1. LiNbO3 [R3c], LiNbO3-type structure, in tension along [2-1-13], other stresses relaxed: r2SCAN d(Nb–O) of the most stretched bond at tensile strain ε = 10% 2.595 Å